Calculated properties

LAK on r2SCAN geometries run on glassy InGaZnO4, O atom (bonded to 2 In and 2 Ga; to 2 In and 1 Ga without the defect; 2.93 Å from the defect) at an O vacancy holding one H (charge -1; as H on metal; the missing O was bonded to 1 In, 1 Ga and 1 Zn; nearest metals In at 1.5 Å, Ga at 1.6 Å, Ga at 2.6 Å, Ga at 3.5 Å and Ga at 3.6 Å) (remark: such values missed their lab check; a learned potential made the glass; the structure isn't a minimum in HSE06; metals trap two of the electrons, and in HSE06 such forms are almost never as stable as charge +1) finished: nuclear quadrupole coupling constant C_Q of ¹⁷O = 3.00 MHz